crystal & symmetry & system & theory & remark & result \\
\hline
Zn2TaTi & P4/mmm & - & PBEsol+SOC & - & electronic DOS in a window of about ±0.2 eV centered on the Fermi energy 0.711 states/eV per atom; max. abs. orbital moment on a single atom 0.009 μ_B \\
Be7CdS5Se3 & P3m1 & - & r2SCAN meta-GGA & - & atomic volume 16.7 Å³ per atom \\
potassium lanthanum sulfide & R-3m & ε = +3% along [1-100], all other strain components zero & SOGGA & - & ΔE vs. the undeformed cell 6.214 meV/atom; σ (uniaxial, tension positive) 2.411 GPa \\
HfTaNb2N4 & P4mm & - & r²SCAN+SOC & - & theoretical bandgap energy 0.00 eV \\
MoZr2TiN4 & P3m1 & in the unit cell of TiNb2MoN4 & BLYP & - & net spin moment 0.00 μ_B/atom \\
Zn2CuSi & Pmm2 & in the unit cell of CuZn2Al & DFT-LDA & doubtful & average electron speed at the Fermi level 8.742 10⁵ m/s \\
Rh2Cl2I3Br & P1 & - & rVV10 & - & theoretical bandgap energy 0.76 eV \\
Pd3Cd & R-3m & - & DFT-LDA & - & electronic DOS in a window of about ±0.4 eV centered on the Fermi energy 0.836 states/eV per atom \\